Computed values

delafossite PdCrO₂ by HSEsol → elastic constant C33 621 GPa, elastic constant C44 54.5 GPa, elastic constant C66 85.7 GPa
Cr₂GaC (P6₃/mmc) by optB88-vdW → elastic constant C33 304 GPa, elastic constant C44 121 GPa, elastic constant C66 111 GPa